{"compound": "surface reaction HCOOH(ads) → HCOO(ads) + H(ads) on Ir(111) precovered with 1.9 ethylcyclopentadienyl groups per nm²", "system": "slab cell with a surface area of 1.61 nm²", "method": "RPBE//rev-vdW-DF2", "activation energy from the adsorbed reactant [eV]": 0.62, "reverse Ea relative to isolated adsorbed products [eV]": 1.21}
{"compound": "surface reaction CH3OH(ads) → CH2OH(ads) + H(ads) on Rh(111) precovered with 1.9 ethylcyclopentadienyl groups per nm²", "system": "slab cell with a surface area of 1.57 nm²", "method": "rev-vdW-DF2", "remark": "this method missed its lab check on clean surfaces' barriers", "activation energy from the adsorbed reactant [eV]": 0.91, "reverse Ea relative to isolated adsorbed products [eV]": 0.95, "transition-state energy referenced to the vapour-phase reactant [eV]": 0.31}
{"compound": "CH3CH2OH* dissociation to CH2CH2OH* + H* on F/Ru(0001) with 11.8 F atoms/nm²", "system": "slab cell with a surface area of 1.02 nm²", "method": "r2SCAN+rVV10//rev-vdW-DF2", "remark": "the same calculation in rev-vdW-DF2 missed its lab check on clean surfaces' barriers; the barrier may be too high, as the path starts above the reactants' lowest state", "activation energy from the adsorbed reactant [eV]": 1.56, "reverse Ea relative to isolated adsorbed products [eV]": 0.11, "difference in gas-referenced transition-state energy between the covered and clean surfaces (covered − clean) [eV]": 0.36}
{"compound": "decomposition of *Al(CH3)3 to *Al(CH3)2 and *CH3 on N(CH3)2-modified Mo(321) (N(CH3)2 coverage 3.6 nm⁻²)", "system": "slab cell with a surface area of 1.11 nm²", "method": "rev-vdW-DF2", "remark": "this method missed its lab check on clean surfaces' barriers; the layer rearranges into a higher form than its reference, and a lower one may exist; an adsorbed state may be short-lived; it may split as it lands", "activation energy from the adsorbed reactant [eV]": 0.05}